Computed values

r²SCAN+rVV10 predicts that a surface N atom (bonded to H and Al, and to Sn of the adsorbate; accepting an H bond from N; level with the adsorbate-free surface's top heavy atom) beside the adsorbed product of the step N-H* + Sn(NMe2)4 → N-Sn(NMe2)3* + HNMe2 on AlN(10-10) with one NH2 on each surface Al atom and one H on each surface N atom (coverage 1.08 per nm²) (remark: the product may have lower forms) has a N–H bond length of 1.02 Å, a N–Al bond length of 1.81 Å, a substrate–adsorbate bond distance d(N–Sn) of 2.06 Å and a H-to-acceptor distance in the hydrogen bond received from nitrogen of 2.29 Å. r²SCAN+rVV10 predicts that a surface N atom (bonded to H and 2 Si; 0.3 Å below the adsorbate-free surface's top heavy atom) beside reacted Pt(MeCp)Me3 (split into C9H15Pt (on N and Si) and H (on N)) on bare β-Si3N4(0001) (coverage 0.67 per nm²) (remark: the surface is metastable, as it has a lower form; other products may be lower) has a N–H bond length of 1.01 Å, a smallest bond length d(N–Si) of 1.71 Å and a maximum N–Si bond length of 1.72 Å.